Computed values

According to RPBE//r2SCAN+rVV10, the reaction Hf* + 4 F* + 3 NH3(g) → Hf vacancy + HfF(NH2)3(g) + 3 HF(g) at a top Hf atom (originally bonded to already come out onto the surface, 6.3 Å from its site, and has 6 F) on fluorinated monoclinic HfO2(-111), with 18.3 F per nm² (in a rebuilt form of the surface, 1.31 nm² cell) (remark: r2SCAN+rVV10 missed its lab check on which materials etch; the surface has many rebuilt forms, and lower ones may exist; the surface is metastable, as it has a lower form) has an overall reaction energy, normalized per atom removed of 4.71 eV. According to HSE06-D3(BJ)//r2SCAN+rVV10, the etch reaction SnF4(s) + 2 HCl(g) → SnF2Cl2(g) + 2 HF(g) of bulk crystalline SnF4 (space group I4/mmm) (remark: only r2SCAN+rVV10 has a lab check's verdict) has an overall reaction energy, normalized per atom removed of 0.78 eV. At the HSE06-D3(BJ)//r2SCAN+rVV10 level, the reaction La* + 3 F* + HCOOH(g) → La vacancy + LaF2(HCOO)(g) + HF(g) at a top La atom (originally bonded to 9 F) on LaF3(0001) (1.33 nm² slab cell) (remark: r2SCAN+rVV10 missed its lab check on which materials etch) shows an overall reaction energy, normalized per atom removed of 5.66 eV. According to HSE06-D3(BJ)//r2SCAN+rVV10, the etch reaction 1/2 In2O3(s) + 3 HCl(g) + 2 THF(g) → InCl3(THF)2(g) + 1.5 H2O(g) of bulk crystalline In2O3 (space group Ia-3) (remark: only r2SCAN+rVV10 has a lab check's verdict) has an overall reaction energy, normalized per atom removed of -2.11 eV. At the rev-vdW-DF2//r2SCAN+rVV10 level, the reaction Ba* + 2 F* + SiI4(g) → Ba vacancy + BaFI(g) + SiFI3(g) at a top Ba atom (originally bonded to 7 F) on BaF2(111) (1.48 nm² slab cell) (remark: r2SCAN+rVV10 missed its lab check on which materials etch) shows an overall reaction energy, normalized per atom removed of 4.70 eV. According to r2SCAN+rVV10, the reaction Zn* + 2 F* + Hhfac(g) → Zn vacancy + ZnF(hfac)(g) + HF(g) at a top Zn atom (originally bonded to 4 F and 1 O) on fluorinated (10-10) facet of wurtzite-phase ZnO carrying 11.9 F per square nanometre (1.34 nm² slab cell) (remark: this method missed its lab check on which materials etch; the surface is metastable, as it has a lower form) has an overall reaction energy, normalized per atom removed of 2.25 eV. At the r2SCAN+rVV10 level, the reaction Zr* + 4 F* + 4 CH3OH(g) → Zr vacancy + Zr(OCH3)4(g) + 4 HF(g) at a top Zr atom (originally bonded to 6 F) on (100) surface of β-ZrF4 (1.54 nm² slab cell) (remark: this method missed its lab check on which materials etch) shows an overall reaction energy, normalized per atom removed of 5.38 eV. At the r2SCAN+rVV10 level, the reaction Ga* + 3 F* + NMe3(g) → Ga vacancy + GaF3(NMe3)(g) at a top Ga atom (originally bonded to 3 F and 2 O) on fluorinated β-Ga2O3(010) with 11.6 F/nm² (1.37 nm² slab cell) (remark: not checked against measurements; the surface is metastable, as it has a lower form) shows an overall reaction energy, normalized per atom removed of 2.94 eV. According to ωB97M-V//r2SCAN+rVV10, the reaction Zn* + 2 F* + Hacac(g) → ZnF(acac)(g) + HF(g) at the added Zn atom (originally bonded to 5 F) on (110) surface of ZnF2 with one extra ZnF2 unit (1.65 nm² slab cell) (remark: r2SCAN+rVV10 missed its lab check on which materials etch) has an overall reaction energy, normalized per atom removed of 1.82 eV. At the ωB97M-V//r2SCAN+rVV10 level, the reaction In* + 3 F* + H2(g) → In vacancy + InHF2(g) + HF(g) at a top In atom (originally bonded to 6 F) on InF3(01-12) (1.17 nm² slab cell) (remark: r2SCAN+rVV10 missed its lab check on which materials etch) shows an overall reaction energy, normalized per atom removed of 4.86 eV. At the r2SCAN+rVV10 level, the reaction Ga* + 3 F* + 2 Hacac(g) → GaF(acac)2(g) + 2 HF(g) at the added Ga atom (originally bonded to 6 F) on (01-12) surface of GaF3 with one extra GaF3 unit (2.01 nm² slab cell) (remark: this method missed its lab check on which materials etch) shows an overall reaction energy, normalized per atom removed of 1.87 eV. At the RPBE//r2SCAN+rVV10 level, the etch reaction NiCl2(s) + CO(g) → NiCl2(CO)(g) of bulk crystalline NiCl2 (space group R-3m) (remark: only r2SCAN+rVV10 has a lab check's verdict; another spin state is close in energy) shows an overall reaction energy, normalized per atom removed of 0.24 eV.